Calculated properties

compound  case  functional  remark  result
the (20-21)[1-210] symmetric tilt grain boundary in hcp Hf  -  DFT-r2SCAN  this method missed its lab check  grain-boundary energy, γGB 0.634 J m⁻²; ΔV/A 0.00 Å
isolated S⁰–Ge⁰ atom pair  lowest electronic state found, relative to the separate atoms  scalar-relativistic r2SCAN  not checked against measurements  pair interaction energy at an interatomic distance of 1.1 Å 49.88 eV; pair interaction energy at an interatomic distance of 1.2 Å 30.73 eV; pair interaction energy at an interatomic distance of 1.3 Å 17.51 eV; pair interaction energy at an interatomic distance of 1.4 Å 8.523 eV; pair interaction energy at an interatomic distance of 1.5 Å 2.573 eV; pair interaction energy at an interatomic distance of 1.6 Å -1.242 eV